tetragonal Mg3Ru5RhSn3 intermetallic [I-4m2]
functional: DFT (r2SCAN)
atomic volume: 15.5 Å³ per atom

orthorhombic TmScTeS2 [Pmmn]
functional: DFT (r2SCAN)
atomic volume: 27.0 Å³ per atom

tetragonal cesium rubidium cadmium iodide Cs2RbCdI5 [I4/mcm]
functional: r2SCAN+rVV10
atomic volume: 45.9 Å³ per atom

Ca2ZnSb2 [Ibam]
functional: DFT (PBE)
atomic volume: 28.7 Å³ per atom